DFT results

With r2SCAN+rVV10, we obtain for the TaSi2 (10-11) (P6_422)/ZnGa2S4 (100) (I-4) interface (remark: this method failed a lab check: work of separation) a separation work of 1.00 J m⁻².

Calculations on the crystalline MoZrN2/a-Al2O3 interface, with 4.5 interfacial O atoms per nm² with r2SCAN with HSE06 band edges (remark: a learned potential made the glass; doubtful) yield a p-type barrier height of 3.394 eV.

Calculations on AlInP2 (100) (P-4m2) [zincblende (110)]/AlGaAs2 (100) (P-4m2) [zincblende (110)] with r2SCAN+rVV10 with HSE06 band edges (remark: not checked against measurements) yield a hole barrier from AlInP2 into AlGaAs2 of -0.43 eV and an electron barrier from AlGaAs2 into AlInP2 of 0.00 eV.

With r2SCAN+rVV10 with HSE06 band edges, we obtain for Mo0.25W0.75Te2 on HfSe2 (remark: unreliable, as it has next to no gap; this method failed a lab check: barrier for holes) a hole barrier from HfSe2 into Mo0.25W0.75Te2 of -0.965 eV.

With DFT (r2SCAN), we obtain for Ru2B3 in contact with AlGaAs2 (001) an interfacial energy of 1.32 J m⁻².

With r2SCAN with HSE06 band edges, we obtain for the crystalline MoSc/a-Al2O3 interface (remark: a learned potential made the glass; doubtful) a p-type barrier height of 4.989 eV.

Calculations on Cd in contact with InGaAs2 (110) with r2SCAN with HSE06 band edges (remark: this method failed a lab check: a barrier's change between two contacts on one III–V crystal; this method failed a lab check: a barrier's change between two nitrides or other such compounds on Si or Ge) yield an n-type barrier height of 0.11 eV and a p-type barrier height of 0.40 eV.

With r2SCAN+rVV10 with HSE06 band edges, we obtain for PtSTe on WSe2 (remark: this method failed a lab check: barrier for holes) a hole barrier from WSe2 into PtSTe of -0.250 eV.

Calculations on AlInP2 (001) (P-4m2) [zincblende (100)]/HfO2 (001) (P4_2/nmc) with r2SCAN+rVV10 with HSE06 band edges yield a hole barrier from AlInP2 into HfO2 of 3.90 eV and an electron barrier from HfO2 into AlInP2 of -0.22 eV.

Calculations on BiOI on In2Se3-oct with r2SCAN+rVV10 yield an interlayer binding energy of 11.65 meV/Å², an interlayer separation of 3.638 Å and an interfacial dipole shift of -0.081 eV.

With r2SCAN+rVV10, we obtain for the interface between Bi (0001) and BaWO4 (001) an interface spacing of 2.84 Å.

With DFT (r2SCAN), we obtain for Zr2Si in contact with Si (110), with interfacial S an interfacial energy of 0.30 J m⁻².

With r2SCAN with HSE06 band edges, we obtain for the CrW/a-ZrO2 interface (remark: a learned potential made the glass; doubtful) a p-type barrier height of 3.795 eV.

With r2SCAN+rVV10, we obtain for the GaP (110) (F-43m)/GeTe (100) (Fm-3m) interface a separation work of 0.57 J m⁻², a minimum interfacial distance of 2.43 Å and an interface dipole (ID) of 0.29 eV.

Calculations on the YSi2 (11-20) (P6/mmm)/Nd2O2Se (0001) (P-3m1) interface with r2SCAN+rVV10 yield a minimum interfacial distance of 1.80 Å and an interface dipole (ID) of 1.26 eV.

With r2SCAN with HSE06 band edges, we obtain for the OsTi/a-HfO2 interface (remark: a learned potential made the glass; doubtful) a p-type barrier height of 4.186 eV.